When the (10-10) surface plane of hexagonal Zr2MoB6 (P6/mmm) (13.9 Å thick layer) is calculated with PBEsol, the density of states within about 0.2 eV of the Fermi energy is 0.365 states/eV per atom.

When tetragonal Ti3Rh2Pd (P4/mmm) is calculated with r²SCAN+SOC, the density of states within about 0.2 eV of the Fermi energy is 1.249 states/eV per atom.

When the (11-20) surface of Fe2CoNi (R3m) (3.7 Å film) is calculated with r²SCAN+rVV10, the density of states within about 0.2 eV of the Fermi energy is 0.742 states/eV per atom, the spin polarization ratio near the Fermi energy is -62.63 % and the maximum site-projected spin moment is 3.180 μB.

We ran HSE06 on a (110)-oriented slab of LiNi2Si (approx. thickness 10 Å, Mg instead of the outermost Li) (remark: doubtful) and found that its density of states within about 0.2 eV of the Fermi energy is 0.394 states/eV per atom.